Calculated properties

Pu4As3P [Pm-3m] by DFT-HSE06 -> net moment 2.49 μB/atom
orthorhombic FeIrB [Fdd2, #43], (100) surface plane, 8.4 Å thin film by DFT-r2SCAN -> net moment 0.99 μB/atom